| compound | space group | system | method | workfunction [eV] |
|---|---|---|---|---|
| Ca2Pd3GaSi4 | P-4m2 | (100) surface, ending in CaPd2Si2 over CaPdGaSi2 | DFT-r2SCAN | 4.12 |